DFT results

Calculations on P trapped at a vacancy of Mo in MoSi2 (space group I4/mmm) (P next to 7 Si and 1 Mo) with r²SCAN yield a lowest of the three local vibrational mode energies of P (host atoms fixed) of 34 meV, a ħω_2 of P in the frozen host (ω_1 ≤ ω_2 ≤ ω_3) of 35 meV and a highest vibrational mode energy ħω of P (host atoms fixed) of 41 meV.